DFT results

Within PBEsol on HSE06 geometries, a complex of substitutional carbon on the oxygen site and substitutional silicon on the hafnium site in baddeleyite-type HfO₂ (charge +1, spin 1/2, on the O site with 4 Hf at a mean 2.20 Å, about C1 symmetry, nucleus: Hf with 7 O at 2.01 to 2.37 Å, 3.37 Å from the atom with the most spin) (remark: this charge is never the stable one; the isotropic part lacks core polarization) is found to have an isotropic ¹⁷⁷Hf hyperfine coupling a of 11.7 MHz and an axial ¹⁷⁷Hf hyperfine coupling b (A∥ = a + 2b) of 1.79 MHz.

Within r2SCAN on HSE06 geometries, an oxygen vacancy defect in HfZrO₄ (space group Pc) (polar orthorhombic phase, Hf and Zr in alternate (001) planes, charge +1, spin 1/2, on the O site with 1 Hf and 2 Zr at a mean 2.11 Å, about C1 symmetry, nucleus: Hf with 7 O at 2.04 to 2.27 Å, 6.48 Å from the atom with the most spin) (remark: the isotropic part lacks core polarization) is found to have an isotropic ¹⁷⁷Hf hyperfine coupling a of 15.2 MHz and an axial ¹⁷⁷Hf hyperfine coupling b (A∥ = a + 2b) of 0.48 MHz.

Within PBEsol on HSE06 geometries, Si on Hf's site in HfSiO4 (space group I41/amd) (charge +2, spin 1, about C1 symmetry, nucleus: Hf with 8 O at 2.05 to 2.56 Å, 4.07 Å from the atom with the most spin) (remark: a lower, rearranged state exists; the isotropic part lacks core polarization) is found to have an isotropic ¹⁷⁷Hf hyperfine coupling a of -6.01 MHz and an axial ¹⁷⁷Hf hyperfine coupling b (A∥ = a + 2b) of 0.13 MHz.